DFT results

Within PBEsol, the (010) facet of orthorhombic Hf2CN in Pmmn (9.2 Å film) is found to have a D(E) averaged from about 0.2 eV below to about 0.2 eV above EF of 0.123 states/eV per atom.